DFT results

formula  symmetry  functional  formation energy [eV per atom]
Cu6Zn5Al  Cmmm  r²SCAN  -0.14